Computed values

| Compound | Symmetry | Case | Theory | Remark | Result | experiment |
|---|---|---|---|---|---|---|
| Tl8C4Te2SeS | R3m | +2% biaxial strain in the (11-20) plane | PET-OMat-S+D3(BJ) (machine-learned potential) | - | ΔE vs. the undeformed cell 6.065 meV per atom; average in-plane stress (σ_xx + σ_yy)/2 (tensile > 0) 1.874 GPa | - |
| 27R-SiC | R3m | +3% biaxial strain in the (0001) plane, other dimensions held | LAK | - | average electron effective mass 0.40 m0 | unstrained SiC (phase not stated): electron mass = 0.6 m_e |
| B1 CaSe | - | +1.5% uniaxial strain along [110] | SCAN | doubtful | average electron effective mass 0.40 m0 | - |
| Ga₂NI | P-6m2, hexagonal | - | LDA | - | DOS within ~0.2 eV of E_F 0.165 states/eV per atom | - |
| Li₄ZrTiSi₂O₁₀ | P4mm, tetragonal | +2.4% biaxial strain in the (001) plane, other dimensions held | RPBE | - | average electron effective mass 2.29 m0 | - |
| ReSeTe | P3m1, trigonal | - | PBE+D3(BJ) | - | DOS within ~0.4 eV of E_F 0.782 states/eV per atom; spin polarisation of the electronic states near the Fermi level 4.53 %; largest local magnetic moment (spin contribution) 0.365 μ_B | - |
| rhombohedral BaTiO₃ | - | - | PBEsol | doubtful | signed birefringence (n_ε − n_ω) -0.085 | BaTiO3 (P4mm): size of the birefringence = 0.064 (single crystal, at 600 nm) |
| Rb2S3 | Cmc21 | +0.5% biaxial strain in the (100) plane | LDA | doubtful: the differences between the cells may be largely numerical noise or rounding | average electron effective mass 0.63 m0 | - |